* FrZnAs (P6̄m2, No. 187), In incorporated on the Zn sublattice (InZn), 1 in every 12 substituted: r2SCAN ΔE_sub 0.8 eV
* BaSn₃O₄ (P6̄2c, No. 190), Li incorporated on the Sn sublattice (LiSn), 1 in every 12 substituted: HSE06 (remark: doubtful: it includes the strain energy of another functional's geometry) ΔE_sub 0.3 eV
* Mn3Co4Pt (P-4m2), Ir substituting for Co (site 2 of 3), 1 in 16: PBEsol (remark: doubtful) ΔE_sub -0.5 eV
* Sn3Ge7Si6 (Cm), P substituting for Ge (site 2 of 7), 1 in 14: r2SCAN+SOC (remark: doubtful: it includes the strain energy of another functional's geometry) ΔE_sub 0.3 eV
* YSc₃In₂N₆ (P3m1, No. 156), P incorporated on the N sublattice (PN) (site 1 of 6), 1 in every 24 substituted: N12 (remark: doubtful: it includes the strain energy of another functional's geometry) ΔE_sub 2.0 eV
* Sn7ZnO8 (Amm2), Cu substituting for Sn (site 2 of 5), 1 in 14: r2SCAN+D3(BJ) ΔE_sub 1.9 eV
* Sr2CaP2O8 (R-3m), Sn substituting for P, 1 in 8: r2SCAN ΔE_sub 8.5 eV
* LiCdPSe₄ (I4̄, No. 82), Mg incorporated on the Li sublattice (MgLi), 1 in every 5 substituted: HSE06 (remark: doubtful: it includes the strain energy of another functional's geometry) ΔE_sub 1.4 eV
* Fe₄IrCoSi₂ (P4̄m2, No. 115), Sn incorporated on the Si sublattice (SnSi), 1 in every 8 substituted: PBEsol ΔE_sub 2.0 eV
* LuSbI6 (C2), Se substituting for I (site 3 of 3), 1 in 24: r2SCAN+D3(BJ)-ATM ΔE_sub 1.7 eV
* ZrTi₂N₃ (P3̄m1, No. 164), Bi incorporated on the Zr sublattice (BiZr), 1 in every 8 substituted: r2SCAN ΔE_sub 8.3 eV
* Ta2CuAl5 (P4/mmm), Au substituting for Cu, 1 in 4: r2SCAN+rVV10 ΔE_sub 0.2 eV